DFT results

## ZnInGaO4 (space group R3m), Co on Zn's site, ordered model, neutral, 3 unpaired electrons
PBEsol results
distance from Co to O (the 3 nearest O): 1.98 Å
distance from Co to O (the 4th nearest O): 2.00 Å
distance from Co to O (the 5th nearest O): 2.35 Å